Calculated properties

At the PBEsol level, NbCoPb in No. 189 shows a ρ of 11.91 g/cm3, an average distance from each atom to its closest neighbor of 2.615 angstrom, an a of 6.937 angstrom, a cell parameter along the c axis of 3.605 angstrom and a mean distance between the lead site and the 12 closest atoms of 2.902 angstrom.
According to r2SCAN, Ti5Mo4Ni in No. 123 has an E_form of -0.11 eV per atom.
According to SevenNet-l3i5 (machine-learned potential), SrLa2SnO6 in No. 146 (R3 order with 40% unlike pairs) (remark: doubtful: a label or description may not fit the structure that was computed) has an atomic volume of 16.1 Å³ per atom.
At the AM05 level, RuCo2Ni2Si10 in No. 160 (remark: doubtful: it includes the strain energy of another functional's geometry) shows an E_form of -0.51 eV per atom.
According to LDA, NbF4 in No. 139 has an atomic volume of 11.8 Å³ per atom.
According to MACE-MPA-0 (machine-learned potential), MnPt5 in Cmmm has an atomic volume of 15.3 Å³ per atom.
At the LDA level, Zn3Al2O6 in No. 160 shows an electron effective mass of 0.29 m₀.
At the MACE-MPA-0 (machine-learned potential) level, TaMnRh6 in No. 123 shows a bulk elastic modulus of 241 GPa.
According to Hartree-Fock+SOC, Cs2CaCd2S4 in No. 12 has an atomic volume of 33.3 Å³ per atom.
At the r²SCAN-L level, Ba3ZrTi2O9 in Amm2 (remark: doubtful: the result may have an error that comes from the set-up or the analysis) shows an electron effective mass of 0.73 m₀.
At the r2SCAN level, Pb2Hg3SSe4 in No. 160 shows a directional harmonic mean hole mass ⟨1/m_h*⟩⁻¹ of 0.675 m₀.
At the HSE06 level, HfV2C2 in No. 71 (remark: without LO-TO splitting) shows a highest-frequency Γ mode without LO–TO splitting of 710 cm⁻¹.